Calculated properties

[ωB97X-D3(BJ)] reactant complex of the gas-phase reaction Hf(CH3)2Cp2 + Si(OH)3(Si(OH)3) → Hf(Si(OH)3)(CH3)Cp2 + Si(OH)3(CH3), singlet; second reactant: a molecular model of an oxygen vacancy, which is an Si-Si bond; surface modeled: silica: Hf–C distance (bond broken in the reaction) = 2.27 Å, Mayer bond order (MBO) of the Hf–C bond cleaved during the reaction = 1.01, internuclear distance R(Si-Si) of the bond that undergoes scission = 2.32 Å, Mayer index for the Si–Si bond that undergoes scission = 0.88, Hf–Si distance (bond formed in the reaction) = 5.05 Å, MBO of the Hf–Si bond that forms in the reaction = 0.00